Computed values

At the r²SCAN ΔSCF on r²SCAN+rVV10 geometries level, an Al atom (in CH3AlCl; bonded to C and Cl, and to 3 O of the surface) of the adsorbed product of the step O-H* + AlMe2Cl → O-AlMeCl* + CH4 on hydroxylated monoclinic ZrO2(001), with 7.5 bridging OH per nm² (coverage 0.93 per nm²) (remark: its lab check passed, but had no case like this; its calibration, in a metal, may not carry over; the product may have lower forms) shows an Al 2p3/2 binding energy (referenced to the vacuum level of the adsorbate-free surface, calibrated to one measured line) of 78.45 eV.
According to PBEsol ΔSCF on r²SCAN+rVV10 geometries, a surface Al atom (bonded to 6 Ru and 3 Al, and to C and 2 Co of the adsorbate; level with the adsorbate-free surface's top heavy atom) beside intact adsorbed dicobalt hexacarbonyl tert-butylacetylene on clean RuAl(110) (at a coverage of 1.00/nm²) (remark: its lab check passed, but had no case like this; partly dissociated, with a bond stretched by over 18%; its calibration, in a metal, may not carry over; at best metastable, as a reacted form is lower) has a BE(Al 2p3/2) relative to the Fermi edge with single-line experimental calibration of 72.15 eV.
At the PBEsol ΔSCF on r²SCAN+rVV10 geometries level, a surface Al atom (bonded to 6 Ni and 4 Al, and to O of the adsorbate; 0.1 Å above the adsorbate-free surface's top heavy atom) beside intact adsorbed phenol on clean NiAl(110) (at a coverage of 1.08/nm²) (remark: its lab check passed, but had no case like this; its calibration, in a metal, may not carry over) shows a BE(Al 2p3/2) relative to the Fermi edge with single-line experimental calibration of 72.77 eV.
According to PBEsol ΔSCF on r²SCAN+rVV10 geometries, a surface Al atom (bonded to 3 O, and to F of the adsorbate; 0.5 Å above the adsorbate-free surface's top heavy atom) beside the adsorbed product of the step WF5* → WF4* + F* (earlier: WF6 dissociates at its bond to F) on bare α-Al2O3(0001) (coverage 0.73 per nm²) (remark: its lab check passed, but had no case like this; its calibration, in a metal, may not carry over; the product may have lower forms) has an Al 2p3/2 binding energy (referenced to the vacuum level of the adsorbate-free surface, calibrated to one measured line) of 77.56 eV.
According to PBEsol ΔSCF on r²SCAN+rVV10 geometries, an Al atom (bonded to C and 2 Cl, and to O of the surface) of intact adsorbed AlMeCl2 on α-cristobalite SiO2(101) with OSiMe3 and OH coverages of 2.4 and 2.4 nm⁻² (at a coverage of 0.61/nm²) (remark: its lab check passed, but had no case like this; one of several forms of this termination; its calibration, in a metal, may not carry over) has an Al 2p3/2 binding energy (referenced to the vacuum level of the adsorbate-free surface, calibrated to one measured line) of 79.18 eV.
At the RPBE ΔSCF on r²SCAN+rVV10 geometries level, a surface Al atom (bonded to 9 Al, and to Si of the adsorbate; 0.1 Å above the adsorbate-free surface's top heavy atom) beside intact adsorbed Si2Cl6 on bare Al(111) (coverage 0.91 per nm²) (remark: its lab check passed, but had no case like this; partly dissociated, with a bond stretched by over 18%; at best metastable, as a reacted form is lower) shows a BE(Al 2p3/2) relative to the Fermi edge with single-line experimental calibration of 72.58 eV and an E_B(Al 2p3/2) − E_B(substrate Al 2p3/2) of -0.06 eV.
At the HSE06 ΔSCF on r²SCAN+rVV10 geometries level, an Al atom (bonded to 3 Cl, and to O of the surface) of intact adsorbed AlCl3 on hydroxylated anatase TiO2(001), with 4.7 terminal OH per nm² (coverage 0.78 per nm²) (remark: its lab check passed, but had no case like this; the real surface's full reconstruction is left out; its calibration, in a metal, may not carry over) shows an Al 2p3/2 binding energy (referenced to the vacuum level of the adsorbate-free surface, calibrated to one measured line) of 80.21 eV.
According to HSE06 ΔSCF on r²SCAN+rVV10 geometries, an Al atom (in C4H10AlO; bonded to O and C, and to 2 O of the surface) of the adsorbed product of the step O-H* + AlMe2(OiPr) → O-AlMe(OiPr)* + CH4 on hydroxylated wurtzite ZnO(0001) (5.6 bridging OH/nm²) (at a coverage of 0.92/nm²) (remark: its lab check passed, but had no case like this; the slab has an unscreened polarization field; the slab's own field lowers the top's lines by roughly 0.2 eV against the substrate's; its calibration, in a metal, may not carry over; the product may have lower forms) has an Al 2p3/2 binding energy (referenced to the vacuum level of the adsorbate-free surface, calibrated to one measured line) of 76.02 eV.
At the PBEsol ΔSCF on r²SCAN+rVV10 geometries level, an Al atom (in C2H5Al; bonded to C, and to 3 O of the surface) of the adsorbed product of the step O-H* + O-AlEt2* → (O)2AlEt* + C2H6 (earlier: AlEt3 monomer binds at O-H and loses Et as C2H6) on amorphous Ta2O5 surface at a coverage of 4.7 OH per nm² (at a coverage of 0.79/nm²) (remark: its lab check passed, but had no case like this; one small patch, and a learned potential made the glass; the surface is metastable, as it has a lower form; its calibration, in a metal, may not carry over; the product may have lower forms) shows an Al 2p3/2 binding energy (referenced to the vacuum level of the adsorbate-free surface, calibrated to one measured line) of 78.23 eV.
At the HSE06 ΔSCF on r²SCAN+rVV10 geometries level, a surface Al atom (bonded to 3 N, and to F of the adsorbate; 0.2 Å above the adsorbate-free surface's top heavy atom) beside reacted MoF6 (split into F4Mo (on Al and N) and 2 × F (on Al)) on bare AlN(10-10) (coverage 1.08 per nm²) (remark: its lab check passed, but had no case like this; its calibration, in a metal, may not carry over; other products may be lower) shows an Al 2p3/2 binding energy (referenced to the vacuum level of the adsorbate-free surface, calibrated to one measured line) of 77.23 eV.